Simulation summary

| Formula | Space group | Case | Method | Remark | Surface energy [J m-2] |
|---|---|---|---|---|---|
| KAuCdS2(010) slab | P2/c, #13 | 16.0 Å film | HISS | doubtful: it includes the strain energy of another functional's geometry | 0.48 |
| Ge2STe(010) slab | P21/m, #11 | 10.0 Å film | r2SCAN | - | 0.24 |
| MgZr6Bi2 | P-62m | (10-10) surface, 20.2 Å film | r2SCAN+SOC | doubtful: it includes the strain energy of another functional's geometry | 1.40 |
| RbFeMo2O8(10-10) slab | P-3, #147 | 4.9 Å film | AM05 | not the ground state; doubtful: it includes the strain energy of another functional's geometry | 0.36 |
| Ni2AgAl3(110) slab | P4/mmm, #123 | 10.2 Å film | MACE-MPA-0 (machine-learned potential) | - | 1.26 |
| Ca5LaN4(010) slab | C2/m, #12 | 7.2 Å film | vdW-DF3-opt1 | doubtful: it includes the strain energy of another functional's geometry | 0.97 |
| Mg5ZnGa6(001) slab | Immm, #71 | 12.7 Å film | r2SCAN | - | 0.70 |
| LaCuS2 | Pnma | (100) surface, 21.5 Å film | PBEsol | - | 0.52 |
| NbWSi2C4 | P3m1 | (11-20) surface, 6.3 Å film | HSE06 | doubtful: it includes the strain energy of another functional's geometry | 1.92 |
| trirutile ZnTa2O6(100) slab | - | 9.5 Å film | HSE06 | - | 0.93 |
| HfNiGe(010) slab | Pnma, #62 | 9.6 Å film | PBEsol | - | 2.42 |
| Al2VO5 | Cmcm | (001) surface, 14.3 Å film | PBEsol | - | 1.01 |
| PtB(11-20) slab | P-3m1, #164 | 4.6 Å film | HISS+SOC | doubtful: it includes the strain energy of another functional's geometry | 2.08 |
| Sr2Ag2In(010) slab | C2/c, #15 | 6.1 Å film | HSE06 | doubtful: it includes the strain energy of another functional's geometry | 0.66 |
| CaAuAl(10-10) slab | P-62m, #189 | 12.3 Å film | r2SCAN | - | 0.94 |
| Ti2VC(11-20) slab | P63/mmc, #194 | 7.3 Å film | HSE06 | doubtful: it includes the strain energy of another functional's geometry | 2.09 |